Simulation summary

At the r²SCAN ΔSCF level, P<sub>Si</sub>-Hf<sub>Si</sub> in beta-N<sub>4</sub>Si<sub>3</sub> (charge -1, atom: N with 1 P at 1.62 Å, 1 Si at 1.69 Å and 1 Hf at 2.04 Å, 1.6 Å from the defect) (remark: such values missed their lab check) shows a nitrogen 1s core-electron binding energy minus its value at the same site in the defect-free lattice of -0.70 eV, a N 1s core-level binding energy shift relative to the average over N sites in the perfect crystal of -1.01 eV, an initial-state contribution to the N 1s core-level shift relative to the same site in the perfect crystal of -0.50 eV and a final-state relaxation contribution to the N 1s BE shift from the perfect-lattice value at the same site of -0.20 eV.
According to r²SCAN+rVV10, rock-salt-structured CaO with Ca-site Ba substitution (8 in 16 f.u.) (disorder modeled by one quasirandom supercell at zero stress) (remark: not checked against measurements) has an energy of mixing from 0.5 NaCl-type CaO + 0.5 NaCl-type BaO of 234.0 meV per formula unit.
At the LAK on r²SCAN geometries level, an O atom (bonded to 1 Ga and 3 Zn; 3.34 Å from the defect) at interstitial H (charge -1; as a hydroxyl; nearest metals Zn at 2.5 Å, Zn at 2.5 Å, Zn at 2.8 Å, Zn at 2.9 Å and Ga at 3.0 Å) in amorphous Ga-Zn mixed oxide with a molar Ga-to-Zn ratio of 1:5 (remark: such values missed their lab check; a learned potential made the glass; metals trap two of the electrons, and in HSE06 such forms are almost never as stable as charge +1; includes a lasting rearrangement of the glass) shows a ¹⁷O NMR quadrupolar coupling parameter C_Q of 3.32 MHz.
According to r²SCAN, an O vacancy near the SiO<sub>2</sub> interface on the polar faces of 4H-SiC (model 3) (depth 2.7 Å from interface 1 into amorphous SiO<sub>2</sub>, 4H-SiC Si face (0001), site bonded to 2 Si) (remark: one site in one model; the same calculation in HSE06 missed its lab check) has a defect level (+2/0) above E<sub>V</sub> of 4H-SiC of 0.23 eV.
At the r²SCAN level, Cl<sub>O</sub>-Cl<sub>O</sub> in cuprite Cu<sub>2</sub>O (lowest-energy configuration for each charge state) (remark: not checked against measurements) shows a relaxation volume in charge state +1 with the Fermi level at the valence band maximum of 7.8 Å^3 and a ΔV<sub>rel</sub> (q = +1, E<sub>F</sub> = E<sub>C</sub>) of 10.7 Å^3.
According to RPBE ΔSCF on r²SCAN+rVV10 geometries, an N atom (bonded to 2 C and Hf, and to Ta of the surface; N-C 1.47 to 1.49 Å, N-Hf 2.28 Å, N-surface Ta 2.32 Å; one of 2 alike) of intact adsorbed Hf(NEtMe)4 on clean cubic TaN(100) in a distorted geometry (surface concentration Γ = 0.65 nm⁻²) (remark: not checked against measurements; the thin slab distorts; the surface is metastable, as it has a lower form; the slab is probably too thin, so it may be 0.4 eV off; the hole is probably overscreened in this small cell) has a core-level N 1s binding-energy shift (relative to N bonded to 2 C and Hf in gaseous Hf(NEtMe)4, after adding the adsorbate-free surface's work function) of -0.36 eV.
At the HSE06 on r²SCAN geometries level, an H atom (neighbours Ga at 1.71 Å (which has 4 O), In at 1.95 Å (5 O); nearest O at 2.44 and 2.73 Å; H at 2.10 Å) at an O vacancy holding two H (charge 0; as two H on metals; the missing O was bonded to 1 In and 2 Ga; nearest metals Ga at 2.1 Å, In at 2.1 Å, Ga at 2.4 Å, Ga at 3.2 Å and In at 3.7 Å) in a-In–Ga–Zn–O with cation ratio In:Ga:Zn = 3:2:1 (remark: such values missed their lab check, which had only other elements; a learned potential made the glass) shows a ²H quadrupole coupling constant C_Q of 0.061 MHz and an EFG asymmetry parameter η of 0.32.
According to harmonic transition-state theory on r²SCAN+rVV10//rev-vdW-DF2, CH<sub>3</sub>OH* → CH<sub>3</sub>O* + H* on acac-precovered Mo(110) (2.3 acac/nm²) (1.75 nm² cell, acac: acetylacetonate) (remark: the same calculation in rev-vdW-DF2 missed its lab check on clean surfaces' barriers; the layer has a lower arrangement that the search missed; the barrier may be too high, as the path starts above the reactants' lowest state) has a decadic logarithm of the forward rate coefficient in s⁻¹ at 200 °C of 8.6, a decadic logarithm of the forward rate coefficient in s⁻¹ at 300 °C of 9.4, a decadic logarithm of the forward rate coefficient in s⁻¹ at 400 °C of 10.0 and a log10(k<sub>rev</sub>/s⁻¹) at 300 °C, per site at unit coverages of -4.8.
According to HSE06 on r²SCAN geometries, an O atom (bonded to 1 In and 2 Ga at 1.81 to 2.20 Å) in a-In–Ga–Zn–O with cation ratio In:Ga:Zn = 2:3:1 (pristine, quenched model 4) (remark: such values missed their lab check; a learned potential made the glass) has a ¹⁷O NMR quadrupolar coupling parameter C_Q of 5.67 MHz.
At the optB88-vdW//rev-vdW-DF2 level, the dissociation of adsorbed Ru(PF<sub>3</sub>)<sub>2</sub> into adsorbed Ru(PF<sub>3</sub>) and PF<sub>3</sub> on the Ru/Si-terminated (110) surface of CsCl-structured RuSi bearing 14.4 Si atoms per nm² (surface cell area 0.97 nm²) (remark: this method puts whole depositions too far uphill; the surface itself rearranges; the layer rearranges into a higher form than its reference, and a lower one may exist; an adsorbed state may be short-lived) shows a surface reaction energy ΔE, each adsorbate in its own cell of 0.63 eV.
At the HSE level, P<sub>Si</sub>-P<sub>Si</sub> in alpha-quartz O<sub>2</sub>Si (net magnetization 1 μB (q = +1), 0 μB (q = 0)) (remark: one charge is never the lowest (negative U); one vibration describes it poorly; such barriers missed their lab check, and real ones can be far lower) shows a Marcus activation energy for electron capture by the defect in charge state +1 of 0.42 eV, a classical hole trapping barrier from configuration-coordinate potential energy curves, defect charge 0 before capture of 0.63 eV and a hole capture barrier from Marcus theory (initial charge state 0) of 0.23 eV.
According to PBEsol on HSE06 geometries, V<sub>O</sub>-Ga<sub>Zr</sub> in baddeleyite (O<sub>2</sub>Zr) (charge -2, spin 1/2, on the O site with 3 Zr at a mean 2.09 Å, about C1 symmetry, nucleus: Zr with 6 O at 2.11 to 2.26 Å, with the most spin) (remark: hardly checked against measurements for such a metal; much of the isotropic part may be the PAW potential's error; the isotropic part is numerically unsure by about 3 MHz; the orbital term is left out, and may be large; the isotropic part lacks core polarization) has a ⁹¹Zr isotropic hyperfine coupling constant of 39.1 MHz.
At the r²SCAN on HSE06 geometries level, P<sub>N</sub>-Fe<sub>Ga</sub> in hexagonal GaN (charge 0, spin 5/2, about C3v symmetry, nucleus: Ga with 3 N at 1.93 to 1.94 Å and 1 P at 2.22 Å, 3.69 Å from the atom with the most spin, mean of 3 alike) (remark: the isotropic part lacks core polarization; in a test radical the isotropic part was over 25% off the all-electron value) shows an isotropic hyperfine parameter a(⁶⁹Ga) of 5.04 MHz and a ⁶⁹Ga anisotropic hyperfine parameter b (A∥ = a + 2b) of 1.52 MHz.
At the binary-encounter-Bethe (BEB) theory on G0W0 levels//ωB97X-D3(BJ) level, gaseous MnH(CO) (name: carbonylhydridomanganese) (remark: not checked against measurements) shows a σ<sub>max</sub> (total electron-impact ionization) of 7.67 Å² and an electron energy at the ionization cross section maximum of 86 eV.
At the r²SCAN level, an O atom (bonded to 2 In and 1 Ga; 2.54 Å from the defect) at an O vacancy with one H 3.2 Å away (charge -1; as H on metal; the missing O was bonded to 1 In and 2 Ga; the metals nearest to the vacant site are In at 1.7 Å, Ga at 1.7 Å, Ga at 2.2 Å, Ga at 2.6 Å and Ga at 3.5 Å) in amorphous In-Ga oxide (In:Ga = 1:1) (remark: such values missed their lab check; a learned potential made the glass; metals trap two of the electrons, and in HSE06 such forms are almost never as stable as charge +1; includes a lasting rearrangement of the glass) shows a ¹⁷O NMR quadrupolar coupling parameter C_Q of 6.08 MHz and an EFG asymmetry parameter η of 0.41.
At the BEEF-vdW on rev-vdW-DF2 geometries level, an ordered monolayer of the carboxylic acid C7H6O2 (R-COOH → RCOO* + H*, R = phenyl, H* on a surface anion) on bare rutile GeO2(110) (4.2 molecules per nm², 3 per cell) (remark: not checked against measurements; sensitive to the slab's thickness) shows a reaction energy per molecule relative to the uncoated surface and gas-phase molecules (negative = favorable) of -1.48 eV.
According to HSE06-D3(BJ)//r²SCAN+rVV10, the reaction ZrI2* + 2 F* → ZrF2I2(g) at the added Zr atom (originally bonded to 6 F) on β-ZrF<sub>4</sub>(100) bearing one additional ZrF<sub>4</sub> unit (1.54 nm² surface cell) (remark: not checked against measurements) has a desorption energy of the volatile etch product of 1.74 eV.
At the r²SCAN ΔSCF on r²SCAN+rVV10 geometries level, a C atom (in C3H8O2Ti; bonded to 3 H and C; one of 2 alike) of the adsorbed product of the step (O)2Ti(OiPr)2* + H2O → (O)2Ti(OH)(OiPr)* + iPrOH (earlier: Ti(OiPr)4 binds at O-H and loses OiPr as iPrOH, then the grafted group loses OiPr as iPrOH to another O-H) on OH-terminated anatase TiO<sub>2</sub>(001) (4.7 terminal OH nm⁻²) (surface concentration Γ = 0.78 nm⁻²) (remark: not checked against measurements; the real surface's full reconstruction is left out; the product may have lower forms) shows a core-level C 1s binding-energy shift (relative to C bonded to 3 H and C in gaseous Ti(OiPr)4) of -0.35 eV, an initial-state part of the C 1s shift (relative to C bonded to 3 H and C in gaseous Ti(OiPr)4) of 0.46 eV and a final-state (screening) part of the C 1s shift (relative to C bonded to 3 H and C in gaseous Ti(OiPr)4) of -0.81 eV.
According to PBEsol ΔSCF on r²SCAN+rVV10 geometries, an O atom (in C8H20N2OTa; bonded to H and Ta, and to Ga of the surface) of the adsorbed product of the step O-Ta(NtBu)(NEt2)2* + H2O → O-Ta(NtBu)(NEt2)(OH)* + HNEt2 (earlier: Ta(NtBu)(NEt2)3 binds at O-H and loses NEt2 as HNEt2) on amorphous InGaZnO4 with 6.9 OH per nm² (coverage 0.86 per nm²) (remark: its lab check passed, but had no case like this; one small patch, and a learned potential made the glass; the surface is metastable, as it has a lower form; the product may have lower forms) has an O 1s core ionization energy (relative to the vacuum level of the surface with no adsorbate, calibrated using one experimental peak) of 536.85 eV and an O 1s CLS relative to the substrate component of 2.21 eV.
At the r²SCAN+rVV10 level, perovskite CaTiO<sub>3</sub> with 1 Ca replaced by Cd in a supercell of 8 formula units (σ = 0, SG Pm, a<sub>pc</sub> ≤ b<sub>pc</sub> ≤ c<sub>pc</sub>) (remark: not checked against measurements; the perovskite cell's tilts and polarity may come from its cation order) shows a mean bridging-anion bond angle between neighbouring octahedra of 153.4 deg and a largest deviation of α, β or γ from 90° of 1.0 deg.
According to r²SCAN, a Zn atom (bonded to 4 O; 3.11 Å from the defect) at an O vacancy with one H 2.6 Å away (charge -1; as H on metal; the missing O was bonded to 2 In and 2 Zn; the metals nearest to the vacant site are Zn at 1.6 Å, In at 1.9 Å, In at 2.1 Å, Zn at 2.5 Å and Zn at 3.5 Å) in a-In–Ga–Zn–O with cation ratio In:Ga:Zn = 2:1:1 (remark: such values missed their lab check; a learned potential made the glass; metals trap two of the electrons, and in HSE06 such forms are almost never as stable as charge +1) has a ⁶⁷Zn quadrupole coupling constant (C_Q) of -18.1 MHz and an EFG asymmetry parameter η of 0.70.
According to PBEsol on HSE06 geometries, V<sub>Y</sub>-N<sub>O</sub> in bixbyite O<sub>3</sub>Y<sub>2</sub> (charge 0, spin 1, on the Y site with 6 O at a mean 2.28 Å, about C1 symmetry, nucleus: Y with 6 O at 2.18 to 2.63 Å, 3.42 Å from the atom with the most spin, mean of 2 alike) (remark: the isotropic part lacks core polarization) has a ⁸⁹Y Fermi contact coupling a<sub>iso</sub> of -4.13 MHz and an axial component b of the ⁸⁹Y hyperfine tensor (where A∥ = a + 2b) of -0.63 MHz.
According to HSE, Hg on Si's site in 4H-SiC [P63mc] (4H polytype, charge 0, spin 1, on the hexagonal site of Si, about Cs symmetry, nucleus: C with 3 Si at 1.84 to 1.86 Å and 1 Hg at 2.19 Å, 3.54 Å from the atom with the most spin, mean of 2 alike) has a carbon-13 contact hyperfine coupling of 15.8 MHz, an anisotropic ¹³C HFC A<sub>aniso</sub> (A∥ = A<sub>iso</sub> + 2A_aniso) of 17.1 MHz, a net unpaired spin inside the atomic Voronoi polyhedron of 0.376 electrons, a s contribution to the site's PAW-sphere spin magnetisation of 0.011 electrons and a p-projected spin magnetization within the atom's PAW sphere of 0.207 electrons.
At the r²SCAN + Landauer transport level, the (20-25)[1-210] STGB in hcp Ti (remark: this method missed its lab check) shows a specific resistance of 1.50 fΩ m², an electron reflection coefficient R (mean) of 49.7 % and a Landauer conductance per unit cross-sectional area of 0.3317 ×10¹⁵ S/m².
At the DD-PBE0 on r²SCAN geometries level, a single Pb atom inserted into an amorphous SiN:H network with 20 at.% H (E<sub>F</sub> at midgap) (remark: not checked against measurements; the glass is a bond-switching model; no lower charge was tried; the guest binds to a flaw of the glass in some cells) shows a minimum-energy charge state q of 0.00 e.
At the r²SCAN level, an O atom (bonded to 3 In and 1 Zn at 2.09 to 2.24 Å) in amorphous In-Zn oxide (In:Zn = 2:1) (defect-free, quenched sample 7) (remark: such values missed their lab check; a learned potential made the glass) shows a ¹⁷O NMR quadrupolar coupling parameter C_Q of 3.82 MHz and an EFG asymmetry parameter η of 0.63.
According to transition-state theory with Eckart tunneling on ωB97M-V//ωB97X-D3(BJ), the protonolysis reaction InHF<sub>2</sub>(g) + H<sub>2</sub>(g) → InH<sub>2</sub>F(g) + HF(g) (remark: this method missed its lab check on rates) has a log10 of the ratio of reaction rate to collision rate at 100 °C in the high-pressure limit of -13.7, a log10 of the ratio of reaction rate to collision rate at 200 °C in the high-pressure limit of -11.5, a log10 of the ratio of reaction rate to collision rate at 300 °C in the high-pressure limit of -10.0 and a log10 of the ratio of reaction rate to collision rate at 400 °C in the high-pressure limit of -9.0.
According to r²SCAN molecular dynamics, the recoil ejection of RuCl from the surface of initially bare Ru(0001), then modified (added Cl: 4.0 per nm²) (kick along the outward normal to the group fragment of 1 Ru and 1 Cl as a whole with ligands that it shared with its neighbours, which has 9 Ru-Ru and 2 Cl-Ru bonds to the surface and whose Ru lies 1.95 Å below the highest atom, 0.76 nm² cell at 0 K, one trajectory after a recoil of 9.425 eV) has a largest displacement in the slab (as the fragment of 1 Ru and 1 Cl comes clear) of 0.17 Å.
At the PBE0-D3(BJ)//ωB97X-D3(BJ) level, the gas-phase ion-pair formation e⁻ + VH(NHMe)3 → V(NHMe)3⁺ + H⁻ + e⁻ (remark: not checked against measurements) shows a thermodynamic energy threshold E<sub>thr</sub> at 0 K of 7.92 eV.
At the binary-encounter-Bethe (BEB) theory on G0W0 levels//ωB97X-D3(BJ) level, gaseous Al(C5Me5)Me2 (name: dimethyl(pentamethylcyclopentadienyl)aluminium) (remark: not checked against measurements) shows a total electron impact ionisation cross-section at 50 eV of 35.5 Å², a total electron impact ionisation cross-section at 70 eV of 37.0 Å², a total electron impact ionisation cross-section at 100 eV of 35.4 Å², a total electron impact ionisation cross-section at 200 eV of 27.5 Å², a total electron impact ionisation cross-section at 500 eV of 15.8 Å² and a total electron impact ionisation cross-section at 1000 eV of 9.52 Å².
According to PBEsol at r²SCAN's lattice, Na<sub>Mg</sub>-N<sub>O</sub> in rock-salt MgO (charge +4, Cs symmetry, local vibrational mode: the 3rd highest of 3) (remark: its lab check passed, but had no case like this) has a ν<sub>harm</sub> of 762 cm⁻¹.
According to r²SCAN with half a core hole, an O atom (neighbours Ga at 1.88 Å (which has 4 O), Zn at 2.01 Å (4 O), Zn at 2.04 Å (4 O), Zn at 2.07 Å (4 O); 3.14 Å from the defect) at an O vacancy (charge +2; the missing O was bonded to 2 Ga and 1 Zn; nearest metals Ga at 3.0 Å, Zn at 3.0 Å, Ga at 3.0 Å, Ga at 3.0 Å and Ga at 3.7 Å) in amorphous Ga-Zn mixed oxide with a molar Ga-to-Zn ratio of 1:1 (1 eV smearing, energy calibration from the experimental ZnO peak position) (remark: not checked against measurements; a learned potential made the glass; includes a lasting rearrangement of the glass) has an absorption cross-section at the only O K-edge peak of 1.37 Mb.